Simulation summary

DFT (r2SCAN) gives substitutional Pb on the Si site in beta-silicon nitride (charge 0) a mean QTAIM charge q(N) of 3 atoms 2.0 Å from the centre of the defect of -1.98 e, a Bader partial charge q on one nitrogen atom lying 2.1 Å from the defect center of -2.04 e, a Bader partial charge q on one nitrogen atom lying 2.9 Å from the defect center of -2.31 e, a mean QTAIM charge q(Si) of 2 atoms 3.0 Å from the centre of the defect of 3.09 e, a mean QTAIM charge q(Si) of 3 atoms 3.1 Å from the centre of the defect of 3.09 e and a mean QTAIM charge q(Si) of 3 atoms 3.2 Å from the centre of the defect of 3.09 e.